We ran r²SCAN on LaNi6Sn6 in Immm and found that its position of the reflectivity dip is 410 nm and its reflectivity at the dip wavelength is 46 %.
When Mg3Rh2IrSn3 in P-62m, hexagonal is calculated with r²SCAN, the cell volume per atom is 18 Å^3/atom.
When Mg8IrCu2 in C2/m, monoclinic is calculated with r²SCAN, the nearest-neighbour Mg–Cu distance is 2.66 Å and the nearest-neighbour Mg–Ir distance is 2.67 Å.
We ran r²SCAN on SrMg2Ga4 in Immm, orthorhombic and found that its shear modulus is 26.3 GPa, its Young modulus is 67.3 GPa, its Poisson's coefficient ν is 0.28, its calculated density is 4.40 g/cm³, its bulk modulus (K) is 49.3 GPa and its AU is 1.9.
We ran r²SCAN on TaNb14Ga in P4/mmm, tetragonal and found that its mean Ta Bader volume is 18.8 Å^3, its mean Nb Bader volume is 17.7 Å^3 and its mean Ga Bader volume is 19.0 Å^3.
We ran r2SCAN+rVV10 on Sr2SnI6 in C2/m, monoclinic and found that its in-plane electron effective mass is 0.51 m_e, its electron DOS effective mass is 1.7 m_e, its Nc at 300 K is 5.7e+19 cm^-3, its energy separation to the next conduction band is 0.70 eV, its hole effective mass mh* is 1.3 m_e and its effective mass of holes within the layers is 1.2 m_e.
When Zn2V3O8 in R-3m, rhombohedral is calculated with r2SCAN+U, the ∂Eg/∂p is -3.8 meV/GPa, the theoretical band gap volume deformation potential is 0.60 eV, the theoretical direct-gap volume deformation potential aV is 0.97 eV, the slope of ln(magnetic moment) vs. ln(volume) is 0.37 and the bulk modulus (K) is 158 GPa.
When Ba2As in I4/mmm is calculated with r2SCAN+rVV10, the average Bader charge of Ba is 0.96 e and the average Bader charge of As is -1.92 e.
When NbRuP in Pnma, orthorhombic is calculated with r²SCAN, the elastic tensor component C44 is 135 GPa, the elastic tensor component C55 is 133 GPa and the elastic tensor component C66 is 127 GPa.
We ran HSE on KTl2WCl8 in P2/m, monoclinic and found that its theoretical energy band gap is 1.2 eV.
When vanadium digermanide (VGe2) in P6222, hexagonal is calculated with r²SCAN, the elastic tensor component C11 is 283 GPa, the elastic tensor component C12 is 59.6 GPa, the elastic tensor component C13 is 69.3 GPa, the elastic tensor component C33 is 349 GPa and the elastic tensor component C44 is 111 GPa.
When Ba2Cu2SeSF2 in P4mm, tetragonal is calculated with r²SCAN, the average electron effective mass is 0.47 m_e.
We ran r²SCAN on InHfSbO6 in P-31c, trigonal and found that its EFG tensor eigenvalue Vzz for In is 1.40 ×10²¹ V/m², its asymmetry parameter of the electric field gradient at In is 0.00, its absolute value of eQV_zz/h at the indium nucleus is 26.2 MHz, its position of the highest-frequency peak in the indium NQR spectrum is 4.36 MHz, its EFG tensor eigenvalue Vzz for Hf is 20.7 ×10²¹ V/m² and its asymmetry parameter of the electric field gradient at Hf is 0.00.
When C17H21BrO in P21, monoclinic is calculated with r2SCAN+rVV10, the cell volume per atom is 9 Å^3/atom.
We ran r²SCAN on AgCu3S3 in R-3, rhombohedral and found that its nearest-neighbour Cu–S distance is 2.29 Å and its nearest-neighbour Ag–S distance is 2.75 Å.
We ran r2SCAN+rVV10 on Li3AsO4·8H2O in P1 and found that its cell volume per atom is 8 Å^3/atom.
When Ag2AlCl6 in C2/c is calculated with r2SCAN+rVV10, the mean Ag Bader volume is 17.4 Å^3, the mean Al Bader volume is 4.6 Å^3 and the mean Cl Bader volume is 29.2 Å^3.
When cesium nickel ferrocyanide (Cs2NiFe(CN)6) in Fm-3m, cubic is calculated with r²SCAN, the B/G is 3.28, the longitudinal sound velocity is 5.22 km/s, the shear-wave speed cs is 2.43 km/s, the mean sound velocity vm is 2.74 km/s, the Debye temperature is 319 K and the κph,min is 0.86 W/(m·K).
We ran r²SCAN on CoAl2 in Fddd, orthorhombic and found that its ε2^inter(3 eV) is 14 and its ε2^inter(5 eV) is 11.
We ran r²SCAN on BaAg2InSn in Imm2 and found that its ρλ along the worst axis is 23.3 ×10⁻¹⁶ Ω m².
When La2B3C2 in Cmmm, orthorhombic is calculated with r²SCAN, the ε2^inter(0.5 eV) is 23, the ε2^inter(0.75 eV) is 10, the ε2^inter(1 eV) is 9.4, the ε2^inter(1.25 eV) is 15, the ε2^inter(1.5 eV) is 14 and the ε2^inter(2 eV) is 10.
When La3SbO4Cl4 in Pmm2, orthorhombic is calculated with r²SCAN, the distance to the convex hull is 0.0 meV atom⁻¹, the cohesive energy per atom is 5.55 eV/atom, the calculated density is 5.31 g/cm³ and the formation energy per atom including spin-orbit coupling is -2.971 eV/atom.
When BaZn2Ga in R-3m, rhombohedral is calculated with r²SCAN, the unscreened free-electron (Drude) plasma energy is 5.00 eV, the lowest bare plasma energy over all polarisations is 3.46 eV, the energy of the lowest plasmon mode is 10.02 eV, the LSPR quality factor −ε′/ε″ (λ = 633 nm) is 0.25, the solar absorptance at zero transmittance is 42 % and the daylight transmittance of a 10 nm film is 30 %.
When LaIn2Sb in P4/mmm is calculated with r2SCAN+rVV10, the ρλ along the worst axis is 12.5 ×10⁻¹⁶ Ω m².